{"compound": "Mg4CdTe5", "space_group": "I-4m2", "method": "PBEsol", "remark": "doubtful: two programs disagree under PBEsol", "mean linear thermal expansion coefficient at 300 K [10⁻⁶/K]": 2.032}